Formula & Space group & Functional & Remark & Energy of mixing from InTe and AlTe in the I4/mcm structure [meV/atom] \\
\hline
AlInTe2 & I222 & LDA & doubtful: the cell and its end members may not have kept one structure & 8.493 \\
ordered Al$_{0.25}$In$_{0.75}$Te & I422 & HSE06 & doubtful: the cell and its end members may not have kept one structure & 96.76 \\